{"compound": "hexagonal Zr4GaC3", "space_group": "P63/mmc, No. 194", "system": "neutral Ga_Zr defect (6-fold site), 48-atom simulation cell", "method": "DFT (r2SCAN)", "density of states within about 0.4 eV of the Fermi level [states/eV per atom]": 0.222}
{"compound": "tetragonal Y2Sc2O", "space_group": "P4/mmm, No. 123", "system": "neutral Va_Sc defect (14-fold site), 30-atom simulation cell", "method": "HISS", "density of states within about 0.4 eV of the Fermi level [states/eV per atom]": 0.753}
{"compound": "Nb3V3C4", "space_group": "Amm2", "method": "DFT (LDA)", "density of states within about 0.4 eV of the Fermi level [states/eV per atom]": 0.518, "energy of mixing from Nb3C2 and V3C2 in the P4/mbm structure [meV/atom]": 149.9}
{"compound": "trigonal Mo3RuCo2Si3", "space_group": "P3m1, No. 156", "method": "mBEEF", "density of states within about 0.4 eV of the Fermi level [states/eV per atom]": 0.527}
{"compound": "trigonal Ti2MnTe6", "space_group": "P-3m1, No. 164", "method": "BEEF-vdW", "density of states within about 0.4 eV of the Fermi level [states/eV per atom]": 0.620, "spin polarisation near the Fermi level [%]": 2.36, "largest spin moment on one atom [μB]": 3.120}
{"compound": "monoclinic NiB", "space_group": "C2/c, No. 15", "system": "Al_B defect, 1 out of 16", "method": "DFT-PBEsol", "density of states within about 0.4 eV of the Fermi level [states/eV per atom]": 0.453}
{"compound": "orthorhombic HfZr2TiSi8", "space_group": "Amm2, No. 38", "system": "Ta_Zr defect, x_Ta = 25%", "method": "HSE03", "density of states within about 0.4 eV of the Fermi level [states/eV per atom]": 0.281}
{"compound": "orthorhombic TiSnS3Se", "space_group": "Imm2, No. 44", "system": "Sb_Se defect, 1 out of 6", "method": "r2SCAN+SOC", "density of states within about 0.4 eV of the Fermi level [states/eV per atom]": 0.244}
{"compound": "omega-Ta", "method": "vdW-DF2", "density of states within about 0.4 eV of the Fermi level [states/eV per atom]": 1.023}
{"compound": "1T-PtSe2", "space_group": "P-3m1, No. 164", "system": "Ru_Pt defect, 1 out of 9", "method": "DFT (r2SCAN)", "density of states within about 0.4 eV of the Fermi level [states/eV per atom]": 0.281}
{"compound": "Ba3CaGa3", "space_group": "P63/mmc", "method": "mBEEF", "density of states within about 0.4 eV of the Fermi level [states/eV per atom]": 0.577}
{"compound": "RuFeCoGa", "space_group": "F-43m", "method": "DFT (r2SCAN)", "density of states within about 0.4 eV of the Fermi level [states/eV per atom]": 0.588, "spin polarisation near the Fermi level [%]": -21.96, "largest spin moment on one atom [μB]": 3.016}
{"compound": "orthorhombic FeSc2SiGe", "space_group": "Imm2, No. 44", "method": "hybrid DFT (HSE06)", "density of states within about 0.4 eV of the Fermi level [states/eV per atom]": 0.313}
{"compound": "Ti4RuNi3", "space_group": "P4/mmm", "system": "Mo substituting for Ru, 1 in 4", "method": "DFT (r2SCAN)", "density of states within about 0.4 eV of the Fermi level [states/eV per atom]": 1.118}
{"compound": "monoclinic Rh2PtAl4", "space_group": "C2/m, No. 12", "method": "hybrid DFT (HSE06)", "density of states within about 0.4 eV of the Fermi level [states/eV per atom]": 0.227}
{"compound": "rock-salt TiN", "space_group": "Fm-3m", "method": "TPSS", "density of states within about 0.4 eV of the Fermi level [states/eV per atom]": 0.418}
{"compound": "orthorhombic Ta3V3Co10", "space_group": "Imm2, No. 44", "method": "HISS", "density of states within about 0.4 eV of the Fermi level [states/eV per atom]": 0.305}
{"compound": "MnAl", "space_group": "Pm-3m", "system": "As substituting for Mn, 1 in 16", "method": "DFT (r2SCAN)", "density of states within about 0.4 eV of the Fermi level [states/eV per atom]": 0.531, "spin polarisation near the Fermi level [%]": -42.19, "net spin moment of the cell [μB]": 47.26, "largest spin moment on one atom [μB]": 3.466}
{"compound": "tetragonal HfZrMoZn", "space_group": "P4mm, No. 99", "system": "neutral Zr_Zn defect, 32-atom simulation cell", "method": "DFT-PBEsol", "density of states within about 0.4 eV of the Fermi level [states/eV per atom]": 0.844}
{"compound": "orthorhombic MoAu2", "space_group": "Cmcm, No. 63", "method": "DFT (r2SCAN)", "density of states within about 0.4 eV of the Fermi level [states/eV per atom]": 0.780}
{"compound": "orthorhombic Ru5AuGa6", "space_group": "Immm, No. 71", "system": "neutral Au_Ru defect (site 2 of 3), 24-atom simulation cell", "method": "DFT-PBEsol", "density of states within about 0.4 eV of the Fermi level [states/eV per atom]": 0.277}
{"compound": "hexagonal CaCo6As4", "space_group": "P-6m2, No. 187", "system": "Pd_Co defect (11-fold site), 1 out of 18", "method": "hybrid DFT (HSE06)", "density of states within about 0.4 eV of the Fermi level [states/eV per atom]": 0.446}
{"compound": "trigonal HfTi3Zn8", "space_group": "P3m1, No. 156", "method": "vdW-DF2", "density of states within about 0.4 eV of the Fermi level [states/eV per atom]": 0.756, "spin polarisation near the Fermi level [%]": -12.54, "largest spin moment on one atom [μB]": 0.921}
{"compound": "tetragonal Sr8PtBi5", "space_group": "I-4, No. 82", "system": "neutral Va_Bi defect (site 1 of 2), 28-atom simulation cell", "method": "DFT (r2SCAN)", "density of states within about 0.4 eV of the Fermi level [states/eV per atom]": 0.206}